Simulation summary

At the r2SCAN level, N_O near the a-SiO2/a-InGaZnO4 interface (depth in a-InGaZnO4 = 1.1 Å, relative to interface 2) (remark: one site in one model; a metastable level in HSE06; the glass itself may hold the carrier; the same calculation in HSE06 missed its lab check) shows an ε(0/-1) − E_VBM, a-InGaZnO4 of 0.49 eV.